lithium metasilicate (Cmc2_1), (110) face, 9.3 Å thick
functional: HSE06@PBE
computed E_g^dir: 5.863 eV

Sr4ZrSn3O12 (P4/m)
functional: rigid-ion Morse (force field)
volume: 13.6 A^3/atom

Al2NP (R-3m)
functional: TPSS
DOS within ~0.4 eV of E_F: 0.192 states/eV per atom

TiNbO4 (Imm2), N substituting for O (next to 2 Nb and 1 Ti), 6.25% N
functional: r2SCAN
lattice parameter a: 3.913 angstrom
b-axis lattice constant: 6.146 angstrom
unit-cell parameter c: 9.015 angstrom
mean dopant-site bond length (CN = 3): 1.957 angstrom
per-atom volume change ΔV/V_0: -0.476 %

NaS2 (I-42d), (110) surface, 6.9 Å film
functional: PBE+D3
IP: 5.34 eV

Ni3Cu3Al2 (R-3m)
functional: PBE
DOS within ~0.2 eV of E_F: 0.522 states/eV per atom

TaNbAsP (Imm2)
functional: PBEsol
DOS within ~0.2 eV of E_F: 0.173 states/eV per atom

NbTe4 (P4/mcc), (110) surface, 13.8 Å film
functional: PBEsol
work function Φ: 4.03 eV

K4Mg4SbAs3 (I4mm)
functional: PBEsol
remark: doubtful
static relative permittivity: 12.5

MoRe3S4Te4 (R3m)
functional: r2SCAN
remark: doubtful
DOS within ~0.4 eV of E_F: 0.248 states/eV per atom

CaAl2PbSi (P3m1), (11-20) surface, 4.3 Å film
functional: revPBE
computed bandgap energy: 0.75 eV

Mg2SnS3 (Immm)
functional: optB86b-vdW
directionally averaged hole effective mass (harmonic mean): 0.237 m0

InGaN2 (P3m1), (11-20) face, 8.4 Å thick
functional: r2SCAN+D4
remark: doubtful: it includes the strain energy of another functional's geometry
surface energy σ: 1.64 J m⁻²

Si3P4 (I-43d), neutral V_P center, 28-atom simulation cell
functional: PBE+D3
remark: doubtful: the average over energy may be far from the value at the Fermi level itself, and can even change the other way
DOS within ~0.4 eV of E_F: 0.301 states/eV per atom

InGa3P4 (R3m)
functional: PBE
computed largest gap near E_F: 0.788 eV
computed energy gap between occupied and unoccupied states: 0.788 eV

MnNi2Ge2 (Cmcm)
functional: LDA
remark: doubtful
DOS within ~0.2 eV of E_F: 1.417 states/eV per atom

rock-salt germanium carbide, (001) face, 15.2 Å thick
functional: WC
computed bandgap energy: 0.00 eV

CuIn2 (C2/m), (010) face, 8.9 Å thick
functional: LDA
work function Φ: 4.14 eV

ZrTaTe4 (P-3m1), Br_Te center (next to 3 Zr), dopant: Br, 25%
functional: r2SCAN
DOS within ~0.4 eV of E_F: 0.513 states/eV per atom

lacunar spinel GaNb4Se8, neutral Ga_i center, 26-atom simulation cell
functional: PBE
DOS within ~0.4 eV of E_F: 0.412 states/eV per atom

HfTiN (Cmmm), (010) face, 3.7 Å thick
functional: rev-vdW-DF2
DOS within ~0.2 eV of E_F: 0.980 states/eV per atom

Ge2TeSe (Pmc21), sheet, 3 layers
functional: PBE0@PBE
remark: doubtful
IP: 4.53 eV

CsLiBr2 (P4/nmm)
functional: PBEsol
volume: 32.1 A^3/atom

α-molybdenum trioxide, free-standing 2D crystal, layer count 2
functional: r2SCAN
IP: 8.84 eV
experiment: MoO3 (Pnma): ionisation energy 9.5 eV

TaRuCo2 (P4/mmm), neutral Ru_Ta center, relative to the pure elements, supercell of 32 atoms
functional: PET-OMat-S (machine-learned potential)
formation energy E_f: 1.79 eV

TaSn3Se8, free-standing 2D crystal
functional: r2SCAN
work function Φ: 5.63 eV

AgPbSn (Fmmm)
functional: r2SCAN
remark: doubtful: it includes the strain energy of another functional's geometry
formation energy per atom: 0.08 eV/atom

GeSb2Se4, free-standing 2D crystal
functional: PBE
remark: doubtful
CBM depth below vacuum: 4.74 eV

MoNiSi (F-43m), (110) face, 9.9 Å thick
functional: r2SCAN
DOS within ~0.2 eV of E_F: 0.754 states/eV per atom
spin polarisation near the Fermi level: 67.05 %
largest atomic spin magnetic moment: 1.031 Bohr magnetons

SiGe (P1), As_Ge center (site 6 of 6), site fraction 1/24
functional: PET-MAD-S 1.6 (machine-learned potential)
substitutional energy: 0.22 eV

SnSi2 (I41/amd), (101) surface, 12.0 Å film, hydrogen-capped
functional: PBE0
CBM depth below vacuum: 3.17 eV

L21 Co2CrSi, Sn_Si center, site fraction 1/8
functional: PBE
DOS within ~0.4 eV of E_F: 0.636 states/eV per atom
total magnetization of the cell: 32 Bohr magnetons
largest atomic spin magnetic moment: 2.061 Bohr magnetons